Within rev-vdW-DF2, tin adatom on a single layer of SnO in vacuum, with no substrate (remark: such values missed their lab check) is found to have an acceptor level (-/0) above Ev of 2.33 eV, an acceptor level (-/0) below Ec of 0.72 eV, a charge-state transition energy E(0/-1) on the absolute vacuum scale of -3.26 eV, a double acceptor level (2-/-) above Ev of 3.17 eV, a double acceptor level (2-/-) below Ec of -0.12 eV and a charge-state transition energy E(-1/-2) on the absolute vacuum scale of -2.41 eV.
the solution equilibrium C₂H₇NO ⇄ C₂H₆NO⁻ + H⁺ (solvent: water) (ligand, in any protonation state: ethanolamine) was studied in ωB97M-V/SMD//B3LYP-D4 with 12 explicit outer waters (remark: the method's mean absolute error on like measurements is 1.1 log units), where its acid ionization constant (pK_a) at 25 °C equals 13.8 and its standard reaction free energy ΔG° at 25 °C equals 78.9 kJ mol⁻¹.
Within r2SCAN+rVV10, perovskite-type SrTiO₃ co-doped on the Ti sublattice with 1 Y and 1 Ta per 4 formula units (zero-stress geometry in P1, lowest-energy atomic arrangement found, axes chosen so that apc ≤ bpc ≤ cpc) (remark: not checked against measurements; omits the quantum motion that keeps real SrTiO3 non-polar; includes local shifts around the defects) is found to have a site-averaged Ti polar displacement δa of 0.037 Å, an average Ti polar off-centering along b of 0.129 Å and an average Ti polar off-centering along c of 0.137 Å.
Within r²SCAN, an O atom (bonded to 2 Ga and 1 Zn; 3.86 Å from the defect) at an O vacancy (charge +2; the missing O was bonded to 1 Ga and 3 Zn; nearest metals Zn at 2.2 Å, Ga at 2.5 Å, Zn at 2.6 Å, Zn at 2.7 Å and Zn at 3.4 Å) in a-In–Ga–Zn–O with cation ratio In:Ga:Zn = 1:3:6 (remark: such values missed their lab check; a learned potential made the glass) is found to have an electric quadrupole coupling constant C_Q of the O-17 nucleus of 5.06 MHz and an asymmetry parameter of the nuclear quadrupole interaction of 0.48.
Within rev-vdW-DF2//r2SCAN+rVV10, BCl₃ on trimethylsilylated α-cristobalite SiO₂(101) (2.4 OSiMe3 and 2.4 OH per nm²) (coverage 0.61 per nm², reacted: split into BCH3Cl2 (with CH3 from the surface, unbound) and Cl (on Si), 1 B-Cl bond opened) (remark: not checked against measurements; one of several forms of this termination; other products may be lower) is found to have an adsorption energy with surface reaction, referenced to the gas-phase molecule (exothermic negative) of -0.90 eV.
Within B2GP-PLYP-D3(BJ)//ωB97X-D3(BJ), the gas-phase dissociative electron attachment e⁻ + CH3C≡CH → C2H⁻ + CH3 (parent molecule: propyne) (remark: not checked against measurements) is found to have a thermochemical onset at 0 K of 2.45 eV.
Within HSE, a N–vacancy defect pair (N_O–V_Al) in corundum (aluminum(III) oxide) (charge -1, spin 1/2, about C1 symmetry, nucleus: O with 3 Al at 1.76 to 1.83 Å, 2.76 Å from the atom with the most spin) is found to have a principal component of A(¹⁷O) with the smallest absolute value of -0.61 MHz, a ¹⁷O principal hyperfine coupling constant (middle by magnitude) of -0.94 MHz, a ¹⁷O principal hyperfine coupling constant (largest in magnitude) of -6.95 MHz and a core-polarisation term of the isotropic ¹⁷O HFCC of 1.43 MHz.
the aqueous cleavage of the In-As bond of InCl2(H2O)-AsH2 (a cluster model of InAs) by H3PO4 (3 further explicit waters, etchant at 1 mol/L, a path on which the metal first binds the new group) was studied in ωB97M-V/C-PCM//B3LYP-D4 (remark: this method missed its lab check; the change with temperature is unreliable; the metal has fewer neighbors than in many solids, so may react far more easily than its film; the metal may hold too few waters; ωB97M-V's barriers on metals are below measured ones), where its log₁₀(k_TST/s⁻¹) per bond (80 °C, [etchant] = 1 M) equals -0.4 and its log₁₀(k_TST/s⁻¹) per bond (160 °C, [etchant] = 1 M) equals 0.0.
A Zn atom (bonded to 4 O at 1.95 to 2.01 Å) in a-In–Ga–Zn–O with cation ratio In:Ga:Zn = 2:2:1 (quenched, defect-free, sample ID 5) was studied in HSE06 on r2SCAN geometries (remark: such values missed their lab check; a learned potential made the glass), where its ⁶⁷Zn C_Q equals 19.2 MHz.
Mg at a substitutional site (Mg_Si) in elemental silicon (Si) (most stable configuration of each charge state) was studied in HSE, where its acceptor level (-/0) above Ev equals 0.47 eV, its pressure coefficient of the (0/-1) charge transition level with respect to the valence band edge equals -3 meV/GPa and its d[EC − ε(0/-1)]/dP equals -14 meV/GPa.
An O atom (bonded to 2 In and 2 Zn at 1.94 to 2.14 Å) in indium zinc oxide (amorphous, 2 In per 1 Zn) (quenched, defect-free, sample ID 1) was studied in LAK on r2SCAN geometries (remark: such values missed their lab check; a learned potential made the glass; the sign means little, as η is near 1), where its electric quadrupole coupling constant C_Q of the O-17 nucleus equals 2.15 MHz.
the homogeneous gas reaction in which BCl₃ and SiH₄ swap ligands to yield BHCl₂ and SiH₃Cl was studied in PW6B95-D3(BJ)//ωB97X-D3(BJ) (remark: not checked against measurements), where its activation enthalpy ΔH‡ at 298 K for the singlet pathway from isolated reactants equals 90.7 kJ mol⁻¹.
Within r2SCAN-D4//ωB97X-D3(BJ), dissociative ionization of gaseous SiFClBrI into SiClBrI + F⁺ + 2 e⁻ by electron impact (remark: not checked against measurements) is found to have a thermochemical onset at 0 K of 23.73 eV.
A surface In atom (bonded to 3 P, and to O of the adsorbate; 0.5 Å below the adsorbate-free surface's top heavy atom) beside intact adsorbed acetylacetone (enol) on bare (110) face of InP (coverage = 0.68/nm2) was studied in HSE06 ΔSCF on r2SCAN+rVV10 geometries (remark: its lab check passed, but had no case like this; its calibration, in a metal, may not carry over), where its In 3d5/2 core-level binding energy (CLBE, from the surface's pre-adsorption vacuum level, aligned to one measured peak) equals 449.35 eV.
A surface Cu atom (bonded to 9 Cu, and to Ru of the adsorbate; level with the adsorbate-free surface's top heavy atom) beside the adsorbed product of the step RuO4 → RuO3* + O* on bare Cu(111) (coverage 1.14 per nm²) was studied in RPBE ΔSCF on r2SCAN+rVV10 geometries (remark: its lab check passed, but had no case like this; the product may have lower forms), where its Cu 2p3/2 binding energy (referenced to the Fermi level, calibrated to one measured line) equals 932.70 eV and its Cu 2p3/2 BE shift from the substrate signal equals -0.11 eV.
Within r2SCAN+rVV10, the reaction SnH3* + H* → SnH2* + H2(g) (elimination from an adsorbed fragment; the group's H leaves with the other site's H) at neighbouring atoms of two dimers in one row (Ge-SnH3 and Ge-H) on otherwise H-saturated Si(001)(2×1) (A = 2.36 nm² per surface cell) (remark: not checked against measurements; a spin crossing wasn't calculated) is found to have an activation energy barrier (Ea) of 1.75 eV and an overall kinetic barrier for reaction and desorption (largest cumulative climb between any state and a later one) of 1.75 eV.
the gas-phase complex formed by MoOF₄ and Si(OH)(CH₃)(OSiH₃)₂ before they react to give MoO(OSi(CH₃)(OSiH₃)₂)F₃ with loss of HF (singlet; second reactant: a molecular model of a silanol beside a methyl; surface modeled: a low-k organosilicate) was studied in ωB97X-D3(BJ), where its scissile Mo–F bond distance equals 1.85 Å, its bond order (Mayer) of the Mo–F bond broken on going from reactants to products equals 0.90, its scissile H–O bond distance equals 0.96 Å, its bond order (Mayer) of the H–O bond broken on going from reactants to products equals 0.91, its r(Mo–O) for the bond made in the reaction equals 2.35 Å and its Mayer bond order of the Mo–O bond formed in the reaction equals 0.25.
Within r2SCAN+rVV10, a 4-atom Au cluster on TiN(111), with a full layer of O in the places of the next N (remark: an idealized termination; this method missed its lab check; reactions weren't searched for, so a lower one may exist) is found to have an energy of the surface-bond-breaking configuration relative to the lowest-energy intact configuration of -0.54 eV.
Within DD-PBE0 on r2SCAN geometries, an extra Cu atom in hydrogenated amorphous carbon (a-C:H) with 36% H (mean over cells' lowest sites) (remark: not checked against measurements; the glass is a bond-switching model) is found to have a donor level (0/+) above Ev of 1.72 eV and an acceptor level (-/0) above Ev of 3.11 eV.
Within transition-state theory on optB88-vdW//r2SCAN+rVV10 (no better than guessing on published processes), the initial uptake of dicarbonyl(methylcyclopentadienyl)(nitrosyl)molybdenum after the inhibitor acetic acid (100 Pa; a full layer wherever it stays) on bare TiN(100) versus amorphous Al2O3 with 7.2 OH per nm² (precursor at 10 Pa) (remark: r2SCAN+rVV10 missed its lab check on sticking probabilities; first steps on ideal surfaces, not a film's selectivity; one patch of a glass that a learned potential made; the slab has a lower form; this approach missed its lab check on selectivity; uptake on Al2O3 is rough; uptake on TiN(100) is rough) is found to have a log10 of the uptake rate on TiN(100) over that on Al₂O₃ at 150 °C of -11.2, a log10 of the uptake rate on TiN(100) over that on Al₂O₃ at 250 °C of -9.3 and a log10 of the uptake rate on TiN(100) over that on Al₂O₃ at 350 °C of -8.0.
Within GGA-PBEsol, Nb solute substituting for Ir at the edge dislocation with Burgers vector 1/2⟨110⟩ in cubic iridium (Ir) in Fm-3m (slip vector 1/2⟨110⟩ on (111), line sense along ⟨112⟩, one defect per 9.4 Å of dislocation length) is found to have a bulk value of the shortest Nb bond length of 2.71 Å and a Löwdin charge of Nb in the bulk of 0.10 e.
Within r²SCAN, an In atom (bonded to 6 O; 3.86 Å from the defect) at interstitial H (charge -1; as H on metal; nearest metals In at 1.8 Å, Ga at 2.4 Å, Zn at 2.6 Å, Zn at 2.7 Å and Ga at 3.3 Å) in amorphous In-Ga-Zn oxide (In:Ga:Zn = 1:1:4) (remark: such values missed their lab check, which had only other elements; a learned potential made the glass; usually not the lowest form at this charge) is found to have a ¹¹⁵In NQCC (C_Q) of 89 MHz and an asymmetry parameter of the nuclear quadrupole interaction of 0.51.
Within r2SCAN-D4//ωB97X-D3(BJ), the gas-phase dissociative ionization e⁻ + BH(PH3) → BH + PH3⁺ + 2 e⁻ (remark: not checked against measurements) is found to have a thermochemical onset at 0 K of 11.28 eV.
A Cl atom (in ClMoO2; bonded to Mo) of the adsorbed product of the step Si-H* + MoO2Cl2 → Si-MoO2Cl* + HCl on hydrogen-terminated 4H-SiC(0001) with a single Si–H bond on every outermost Si atom (coverage = 1.02/nm2) was studied in PBEsol ΔSCF on r2SCAN+rVV10 geometries (remark: its lab check passed, but had no case like this; the product may have lower forms), where its Cl 2p3/2 core-level binding energy (CLBE, from the surface's pre-adsorption vacuum level, aligned to one measured peak) equals 204.49 eV.